## Nb4N3 (I4/mmm), Re in solid solution, Δμi ≤ 0 and vacancy E_f ≥ 0 as the only bounds on the rich limits, no limits from other compounds
PBEsol on r²SCAN geometries results
remark: the same calculation in r2SCAN missed its lab check
equilibrium Ea for Nb-vacancy-assisted diffusion from the ground-state site, Nb-rich: 5.67 eV
equilibrium activation energy Q for diffusion via Nb vacancies in the N-rich limit, measured from its lowest-energy site: 3.63 eV